r2SCAN run on KSn₂Cl₅ [#140], under 1 GPa finished: lowest zone-centre optic mode frequency (negative when imaginary) = 28.66 cm^-1, average electronic part of the relative permittivity = 4.072, n_avg (long-wavelength limit, mean over directions) = 2.018, ne − no = -0.264
PBEsol run on LaLuO₃ [#11] finished: lowest zone-centre optic mode frequency (negative when imaginary) = 79.71 cm^-1, average electronic part of the relative permittivity = 4.605, n_avg (long-wavelength limit, mean over directions) = 2.146
PBE run on TiSiC₂ [#156] finished: lowest zone-centre optic mode frequency (negative when imaginary) = 95.00 cm^-1, average electronic part of the relative permittivity = 12.59, n_avg (long-wavelength limit, mean over directions) = 3.548
PBE+D3(BJ) run on AsPS3 [C2/m] finished: lowest zone-centre optic mode frequency (negative when imaginary) = -51.29 cm^-1
MACE-MPA-0+D3(BJ) (machine-learned potential) run on TeO₃ [#167], +2.25% [0001]/[112̄0] shear strain finished: lowest zone-centre optic mode frequency (negative when imaginary) = 211.7 cm^-1
PET-OMAD-S (machine-learned potential) run on NbW2IrO8 [Cmmm] finished: lowest zone-centre optic mode frequency (negative when imaginary) = -64.06 cm^-1
PET-MAD-S 1.6+D3(BJ) (machine-learned potential) run on ZrSSe [C2/m], on the lattice of SnSSe finished: lowest zone-centre optic mode frequency (negative when imaginary) = 58.75 cm^-1
PBEsol run on ReO3-type WO₃, biaxially strained by +2.4% in the (001) plane finished: lowest zone-centre optic mode frequency (negative when imaginary) = -366.9 cm^-1
PET-OMat-S+D3(BJ) (machine-learned potential) run on NaMg₄LaP₄ [#10] finished: lowest zone-centre optic mode frequency (negative when imaginary) = 106.5 cm^-1
PET-OMat-S+D3(BJ) (machine-learned potential) run on Cd3ZnS3Se [R3m], +0.8% biaxial strain in the (10-10) plane finished: lowest zone-centre optic mode frequency (negative when imaginary) = 47.17 cm^-1
PBEsol run on TiNbRu₂ [#123], -0.75% uniaxial deformation along [110] finished: lowest zone-centre optic mode frequency (negative when imaginary) = 141.4 cm^-1
PET-OMat-S (machine-learned potential) run on WP [#187] finished: lowest zone-centre optic mode frequency (negative when imaginary) = 357.3 cm^-1
PET-OMAD-S (machine-learned potential) run on CsN₃ [#123] finished: lowest zone-centre optic mode frequency (negative when imaginary) = 89.60 cm^-1
PET-OMAD-S (machine-learned potential) run on Nb₅C₂N₃ [#71] finished: lowest zone-centre optic mode frequency (negative when imaginary) = 73.83 cm^-1
PBE run on YAuO₂ [#194] finished: lowest zone-centre optic mode frequency (negative when imaginary) = 29.27 cm^-1, average electronic part of the relative permittivity = 5.425, n_avg (long-wavelength limit, mean over directions) = 2.329, ne − no = -0.086
PBEsol+D3 run on In₂GaAlO₆ [#187] finished: lowest zone-centre optic mode frequency (negative when imaginary) = 86.42 cm^-1
Tersoff (force field) run on 4H-SiC [P63mc], +2% uniaxial strain along [11-20] finished: lowest zone-centre optic mode frequency (negative when imaginary) = 212.0 cm^-1
PET-OMAD-S (machine-learned potential) run on Al4Sb3As [Amm2] finished: lowest zone-centre optic mode frequency (negative when imaginary) = 50.00 cm^-1
SevenNet-0 (machine-learned potential) run on TaNbP2 [Imm2], +2.4% biaxial strain in the (010) plane finished: lowest zone-centre optic mode frequency (negative when imaginary) = 106.1 cm^-1
PET-OMAD-S (machine-learned potential) run on ZnAl [#166], biaxially strained by +3% in the (0001) plane finished: lowest zone-centre optic mode frequency (negative when imaginary) = 149.1 cm^-1
LDA run on CaTiO₃ [#221], keeping the PbTiO₃ lattice finished: lowest zone-centre optic mode frequency (negative when imaginary) = -171.8 cm^-1
MACE-MPA-0 (machine-learned potential) run on Ba₂SiMnS₆ [#164] finished: lowest zone-centre optic mode frequency (negative when imaginary) = 38.49 cm^-1
PBE run on MgZnSn₄O₁₀ [#38] finished: lowest zone-centre optic mode frequency (negative when imaginary) = 73.25 cm^-1
r2SCAN run on InBiNi₂O₆ [#146] (remark: doubtful: a missing or small moment may come from starting with too little spin, or none) finished: lowest zone-centre optic mode frequency (negative when imaginary) = 119.5 cm^-1
PBEsol run on InGaSe₂, freestanding sheet finished: lowest zone-centre optic mode frequency (negative when imaginary) = 44.32 cm^-1
PBEsol run on SiO₂ [#182] finished: lowest zone-centre optic mode frequency (negative when imaginary) = -25.06 cm^-1, average electronic part of the relative permittivity = 2.163 [experiment: SiO2 (amorphous): electronic permittivity = 2.13]
SevenNet-l3i5 (machine-learned potential) run on CdHgS₂ [#156] finished: lowest zone-centre optic mode frequency (negative when imaginary) = 32.49 cm^-1
PET-OMAD-S+D3(BJ) (machine-learned potential) run on Cd₂AsI [#156] finished: lowest zone-centre optic mode frequency (negative when imaginary) = 36.07 cm^-1
PBE run on tausonite (SrTiO₃) finished: lowest zone-centre optic mode frequency (negative when imaginary) = -138.1 cm^-1, average electronic part of the relative permittivity = 6.287 [experiment: electronic permittivity = 5.2 (perovskite)]
PET-OMat-S (machine-learned potential) run on InBAsSb [#25] finished: lowest zone-centre optic mode frequency (negative when imaginary) = 20.08 cm^-1
SevenNet-l3i5 (machine-learned potential) run on Sb2STe2, sheet, +1.5% biaxial strain in its plane finished: lowest zone-centre optic mode frequency (negative when imaginary) = 24.13 cm^-1
PBE run on NbMo [#74] finished: lowest zone-centre optic mode frequency (negative when imaginary) = 180.8 cm^-1